DFT results

ordered Sr1.25Ca0.75MnFeO6 in #8 by r2SCAN+U => average Bader volume per Sr atom 14.7 Å3, average Bader volume per Ca atom 11.5 Å3, average Bader volume per Mn atom 6.6 Å3, average Bader volume per Fe atom 6.6 Å3, average Bader volume per O atom 11.7 Å3